Computed values

We ran PBEsol ΔSCF on r2SCAN+rVV10 geometries on a Br atom (bonded to Hf; one of 4 alike) of intact adsorbed HfBr4 on H:Si$_{0.5}$Ge$_{0.5}$(100)-(2×1) with both atoms of every dimer singly H-terminated (areal coverage of 0.82 per square nanometer) (remark: its lab check passed, but had no case like this; one random arrangement of the alloy) and found that its Br 3d5/2 core-electron binding energy (CEBE) from the adsorbate-free substrate's vacuum level on a scale anchored to one measured line is 74.38 eV.

When an adlayer of CH3 on Mo(111) (1.2 nm² cell) is calculated with optB88-vdW//rev-vdW-DF2 (remark: at best metastable in rev-vdW-DF2), the mean energy of adsorption per adsorbed species at 11.6 nm⁻² (more negative = stronger binding, zero = unbound) is -1.79 eV.

When gaseous V(NMe2)2⁻ (quintet, anion of: bis(dimethylamido)vanadium) is calculated with ωB97M-V//ωB97X-D3(BJ) (remark: the triplet is spin-contaminated, so the true gap may differ much; a ground state's spin is unsure), the quintet-to-triplet electronic energy change is 0.01 eV.

When the gas-phase dissociative electron attachment e⁻ + IrOBr3 → IrBr3 + O⁻ is calculated with PBE0-D3(BJ)//ωB97X-D3(BJ) (remark: not checked against measurements), the E$_{th}$ (thermochemical, 0 K) is 2.54 eV.

We ran HSE06 on r2SCAN+rVV10 geometries on polar orthorhombic (Pca21) HfO2 with Ba on 3.12% of the cation sites and compensating vacancies on 1.56% of the O sites ((001) film at -1% biaxial strain, one quasi-random Hf31BaO63 cell, uniform polarization reversal with oxygen crossing the cation planes, through Pbcm) (remark: not checked against measurements) and found that its polarisation switching barrier is 173.7 meV per formula unit.

When the gas-phase dissociative ionization e⁻ + Zr(NH2)2(NMe2) → Zr(NH2)(NMe2) + NH2⁺ + 2 e⁻ is calculated with r2SCAN-D4//ωB97X-D3(BJ) (remark: not checked against measurements; a ground state's spin is unsure), the E$_{th}$ (thermochemical, 0 K) is 15.47 eV.

When an O atom (bonded to 1 In and 3 Zn; 3.19 Å from the defect) at interstitial H (charge -1; as H on metal; nearest metals Ga at 1.7 Å, In at 1.9 Å, Zn at 2.7 Å, In at 3.1 Å and Zn at 3.2 Å) in a-InGaZnO (In:Ga:Zn = 1:1:2) is calculated with HSE06 on r2SCAN geometries (remark: such values missed their lab check; a learned potential made the glass; usually not the lowest form at this charge), the ¹⁷O C_Q is 2.36 MHz.

When wurtzite ZnO with Mg on 50% of the cation sites (stress-free, one quasi-random Zn24Mg24O48 cell, single domain) is calculated with r2SCAN+rVV10 (remark: not checked against measurements), the e33 is 1.54 C/m², the e31 is -0.66 C/m², the e15 is -0.46 C/m² and the e$_{31}$,eff of a substrate-clamped thin film is -1.57 C/m².